First-principles data

Compound & Symmetry & Method & B0 [GPa] \\
\hline
Sc2ReB3 & Cmcm & DFT-r2SCAN & 176 \\
VTaB2 & Pmc21 & DFT-r2SCAN & 290 \\
Al11Rb3O18 & C2/m & r2SCAN+rVV10 & 105 \\
Al2Ag2Ta2C & R-3m & DFT-r2SCAN & 140 \\
CaCo2O4 & Pnma & r2SCAN+U & 216 \\
Ni2PrSb2 & P4/nmm & DFT-r2SCAN & 106 \\
CrSc22GdTe12S24 & Pmm2 & r2SCAN+rVV10 & 56 \\
GaNi2Si3 & Pn-3m & DFT-r2SCAN & 163 \\
TiMnLi2O4 & P4122 & r2SCAN+U & 112 \\
LuY8Mn7O24 & P-1 & r2SCAN+U & 172 \\
CuNi7Ge2Si2 & P-62m & DFT-r2SCAN & 161 \\
Al8NiAg7Te15I & P1 & DFT-r2SCAN & 46 \\